Computed values

- niobium cluster (n = 6) on a monolayer MoS₂ support, non-reacted adsorption configuration: r2SCAN+rVV10 (remark: this method missed its lab check) energy of the heaped or upright form less the flat-lying form -2.44 eV
- adsorbed gold cluster of 5 atoms on clean TiN(100), non-reacted adsorption configuration: RPBE (remark: the same calculation in r2SCAN+rVV10 missed its lab check; a larger cell may hold a lower, longer shape) energy of the heaped or upright form less the flat-lying form 0.70 eV